Computed values

gaseous ZrCp2, name: bis(cyclopentadienyl)zirconium by ωB97M-V without VV10//ωB97X-D3(BJ) (remark: not checked against measurements) => mean static electronic polarizability 23.1 Å³
Cr(C₆H₆)₂ as a crystalline solid, molecular crystal, space group Pa-3, 4 formula units per primitive cell by rev-vdW-DF2 (remark: this method missed its lab check on differences between like compounds; melting and decomposition are ignored; this method overstates metal-organics' vapor pressures, on average over tenfold; this functional's sublimation energies depend on the pseudopotentials) => log10 of the vapor pressure in Pa (25 °C) -1.8, log10 of the vapor pressure in Pa (75 °C) 0.4, log10 of the vapor pressure in Pa (125 °C) 2.1, log10 of the vapor pressure in Pa (175 °C) 3.4, sublimation temperature at a vapor pressure of 1 Torr 399 K
N-substituted 2H-WSe₂ (P63/mmc, 1.56% of Se replaced, N_N = 5.0×10²⁰ cm⁻³), neutral dopants periodically arranged in the layered bulk, cell fixed to the undoped r2SCAN+rVV10 one, spin-orbit interaction omitted by LAK on r2SCAN+rVV10 geometries (remark: not checked against measurements; its carriers are neither clearly free nor bound) => energy of the conduction valley at 0.25 of the way from K to H relative to the band edge (undoped host) 0.263 eV, change on doping in the energy of the conduction valley at 0.25 of the way from K to H relative to the band edge -0.084 eV, depth of the valence valley at K below the valence band edge (undoped host) 0.222 eV
gas-phase dissociative electron attachment e⁻ + MoO(acac)2 → Mo(acac)2 + O⁻, acac: acetylacetonato by r2SCAN-D4//ωB97X-D3(BJ) (remark: not checked against measurements) => thermochemical threshold energy at 0 K 4.43 eV
gaseous BHFCl⁺, doublet, cation of: chlorofluoroborane by ωB97X-D3(BJ) => harmonic wavenumber (mode 1 of 6 in ascending order) 334 cm-1, harmonic wavenumber (mode 2 of 6 in ascending order) 588 cm-1, harmonic wavenumber (mode 3 of 6 in ascending order) 606 cm-1, harmonic wavenumber (mode 4 of 6 in ascending order) 848 cm-1, harmonic wavenumber (mode 5 of 6 in ascending order) 1520 cm-1, harmonic wavenumber (mode 6 of 6 in ascending order) 1960 cm-1
NiSi2 in Fm-3m, randomly placed interstitial N atoms, 5.8 per 100 lattice sites, atoms at rest, averaged over directions by PBEsol + Kubo-Greenwood (remark: not checked against measurements; not fully relaxed) => residual resistivity 109 μΩ cm, residual resistivity per defect concentration 19 μΩ cm per % of sites
low-density SiO₂ glass, one He atom, static structure, most stable location in one simulation box, center-to-nearest-atom distance in undisturbed glass: 3.11 Å, shortest contact: He···O 3.12 Å by r2SCAN+rVV10 (remark: the glass is a bond-switching model) => harmonic wavenumber of the guest with the glass held still (highest mode) 120 cm-1
pair of neutral Ne and Ta atoms in vacuum, lowest-energy electronic solution found, vs. two non-interacting atoms by scalar-relativistic Hartree-Fock (remark: not checked against measurements; lacks spin-orbit coupling, which matters here) => interaction energy (1.4 Å apart) 14.75 eV, interaction energy (1.5 Å apart) 9.714 eV, interaction energy (1.6 Å apart) 6.492 eV, interaction energy (1.8 Å apart) 2.910 eV, interaction energy (2 Å apart) 1.428 eV, interaction energy (2.2 Å apart) 0.826 eV